Simulation summary

crystal, case, functional, remark, log10 of the rate constant of the forward reaction in s⁻¹ at 200 °C, log10 of the rate constant of the forward reaction in s⁻¹ at 300 °C, log10 of the rate constant of the forward reaction in s⁻¹ at 400 °C, "common logarithm of the reaction probability per surface collision from the gas phase at 300 °C, layer blocking not included"
elementary step RhH(PF₃)₄* → RhH(PF₃)₃* + PF₃* on Rh(111) at an H precoverage of 7.6 nm⁻², 1.57 nm² cell, harmonic transition-state theory on r2SCAN+rVV10//rev-vdW-DF2, "the same calculation in rev-vdW-DF2 missed its lab check on clean surfaces' barriers; the slab's lower magnetic state isn't used; may be too fast, as any rise to the separated fragments isn't counted", 12.2, 12.2, 12.3, 0.0